Simulation summary

With PBE, we obtain for C$_{2}$Mo$_{2}$NTa (P$\bar{3}$m1, trigonal) (in the Hf$_{2}$TaC$_{2}$N lattice) an electronic DOS in a window of about ±0.2 eV centered on the Fermi energy of 0.595 states/eV per atom.